First-principles data

sulphohalite (Na6S2O8FCl), neutral native Na interstitial, 36-site supercell | PBEsol | largest host-atom relaxation distance: 0.793 Å
ZrScHg6 (space group P-6m2) | MACE-MPA-0 (machine-learned potential) | heat of formation: -0.13 eV/atom
Hf6C5 (space group C2/m, #12), (1 1 0)-oriented surface, film thickness 4.7 Å | PBE | vacuum work function: 3.09 eV
ZrTi5N6 (space group C2/m, #12) | PET-OMat-S (machine-learned potential) (remark: without LO-TO splitting) | maximum zone-center phonon frequency (no LO-TO splitting): 604 cm-1
HfZrC2 (space group P4/mmm, #123) | PBE | electronic density of states near the Fermi level (within about 0.4 eV): 0.143 states/eV per atom
zincblende SiGe | PBE | frequency of the highest optical mode at Γ in the computed cell: 402.2 cm-1
Hf3ZrN4Cl4 (space group Cm, #8) | optB88-vdW | direction-averaged hole mass m_h (harmonic mean): 0.982 m₀
Ga3AlO6 (space group R3, #146), neutral O-site vacancy (site 2 of 2), 40-atom host supercell, chemical potentials taken from the elemental phases | r2SCAN+D4 | formation energy E_f: 5.85 eV
TiMo (space group Cmmm, #65), neutral Ti-on-Mo antisite defect, 32-site supercell | r2SCAN | electronic density of states near the Fermi level (within about 0.4 eV): 1.103 states/eV per atom
hafnium zirconate (HfZrO4) (space group P2_1, #4) | PBE | mean atomic volume: 11.9 A^3/atom
magnesium germanium nitride (MgGeN2) (space group P3m1, #156), Ga dopant on a Ge site, (0001) biaxial strain ε_∥ = -0.5% (ordered-cell indexing), 1 of 9 sublattice sites | PBEsol (remark: doubtful) | total spin moment per cell: 0.912 μ_B | max. atomic spin moment m_s: 0.228 μ_B
MnZnS2 (space group P3m1, #156) | PBEsol (remark: not the ground state) | lattice parameter a: 3.848 Å | lattice constant c: 6.321 Å
cadmium(II) telluride (CdTe) | AM05 | calculated band gap: 0.69 eV [experiment: band gap = 1.45 eV (298 K)]
HgZnTe2 (space group R3m, #160), (11-20)-oriented surface, film thickness 4.4 Å | PBE+D3(BJ) | E_vac − E_VBM: 5.13 eV
SiGe5N8 (space group Pm, #6), C dopant on a N site (site 4 of 8), 1 of 16 replaced | PBEsol | calculated largest energy gap near the Fermi level: 1.519 eV | calculated gap between the highest occupied and lowest unoccupied levels: 0.410 eV
TiTa3Mo4 (space group Cmm2, #35), Hf dopant on a Mo site (site 4 of 4), 25% Hf doping | LDA | electronic density of states near the Fermi level (within about 0.4 eV): 1.057 states/eV per atom